According to r²SCAN+rVV10, Be9Te6Se2Br2 [Cmm2, no. 35] has a calculated density of 4.72 g/cm³, an energy relative to competing phases of 38 meV/atom and a cohesive energy per atom of 3.70 eV per atom. At the r²SCAN+rVV10 level, Li2ThTe3 [C2/m, no. 12] shows a calculated density of 5.30 g/cm³, an energy relative to competing phases of 58 meV/atom and a cohesive energy per atom of 4.09 eV per atom. According to r²SCAN+rVV10, Na2SnP2 [Pnma, no. 62] has a calculated density of 3.24 g/cm³, an energy relative to competing phases of 78 meV/atom and a cohesive energy per atom of 2.93 eV per atom. At the r²SCAN+rVV10 level, Li3YI6 [C2/m] shows a calculated density of 4.37 g/cm³, an energy relative to competing phases of 16 meV/atom and a cohesive energy per atom of 3.23 eV per atom. At the BEEF-vdW level, DyGa3 [Pm-3m, no. 221] shows a calculated density of 7.75 g/cm³ and a DOS at the Fermi level of 0.45 per eV per atom. At the r²SCAN level, CdGa5Te6 [Cm, no. 8] shows a calculated density of 5.32 g/cm³, a cohesive energy per atom of 2.79 eV per atom and a DOS at the Fermi level of 0.272 per eV per atom. According to PBE, Y2B2Cl [P-6m2, no. 187] has a calculated density of 4.95 g/cm³, an energy relative to competing phases of 29 meV/atom, a cohesive energy per atom of 5.45 eV per atom and a DOS at the Fermi level of 0.30 per eV per atom. According to r²SCAN+rVV10, MgAuSb [P4/nmm, no. 129] has a calculated density of 8.53 g/cm³, an energy relative to competing phases of 184 meV/atom, a cohesive energy per atom of 3.08 eV per atom and a DOS at the Fermi level of 0.11 per eV per atom.